AlB2N3 (No. 156), +1% biaxial strain in the (11-20) plane; PET-OMAD-S (machine-learned potential); orientation-averaged phonon thermal conductivity at 300 K: 98.54 W/(m·K); 300 K lattice thermal conductivity (LTC) transverse to the c axis: 116.6 W/(m·K); c-axis phonon thermal conductivity κ_ph at T = 300 K: 62.47 W/(m·K); κ_l,avg (300 K, no isotope scattering): 105.0 W/(m·K)